At the transition-state theory on rev-vdW-DF2//r2SCAN+rVV10 level, H2O adsorbed on a full inhibitor layer of ethanol (bound by EtOH → C2H5O* + ½ H2; 4.7 per nm²) on Cu(111) (clean surface) (supercell area of 1.48 nm²) (remark: r2SCAN+rVV10 missed its lab check on layers' densities and losses; includes a rearrangement of the surface) shows a log10 of the rate coefficient for molecular desorption in s⁻¹ at 150 °C of 12.5. According to transition-state theory on r2SCAN+rVV10, (cyclopentadienyl)tris(dimethylamido)hafnium adsorbed on a full inhibitor layer of (dimethylamino)trimethylsilane (bound by SiMe3(NMe2) + H* → SiC3H9* + C2H7N; 2.8 per nm²) on amorphous SiO₂ surface bearing 4.1 OH groups per nm² (supercell area of 1.45 nm²) (remark: not checked against measurements; one patch of a glass that a learned potential made; the slab has a lower form; with estimated vibrations) has a log10 of the rate coefficient for molecular desorption in s⁻¹ at 150 °C of 12.9.